DFT (r2SCAN) run on amorphous In-Ga mixed oxide with a molar In-to-Ga ratio of 3:1, In atom (with a share of the trapped electrons; neighbours O at 2.09, 2.15 and 2.32 Å; nearest metal In at 2.85 Å; 3.81 Å from the defect) at interstitial H (charge -1; as a hydroxyl; nearest metals In at 2.5 Å, In at 2.5 Å, In at 2.6 Å, In at 2.8 Å and In at 3.2 Å) (remark: a learned potential made the glass; metals trap two of the electrons, and in HSE06 such forms are almost never as stable as charge +1; includes a lasting rearrangement of the glass) finished: increase in s-electron count within the atomic sphere relative to the same atom without the defect = 0.19
DFT (r2SCAN) run on non-crystalline In–Ga–Zn oxide with [In]:[Ga]:[Zn] = 2:1:3, Zn atom (with a share of the trapped electrons; neighbours O at 1.95, 2.04 and 2.11 Å; nearest metal In at 2.71 Å; 4.38 Å from the defect) at an O vacancy holding one H (charge -1; as H on metal; the missing O was bonded to 2 In and 1 Ga; nearest metals Ga at 2.0 Å, In at 2.4 Å, In at 2.4 Å, Zn at 3.1 Å and Ga at 3.1 Å) (remark: a learned potential made the glass; it may ionize in a larger cell; metals trap two of the electrons, and in HSE06 such forms are almost never as stable as charge +1; includes a lasting rearrangement of the glass) finished: increase in s-electron count within the atomic sphere relative to the same atom without the defect = 0.08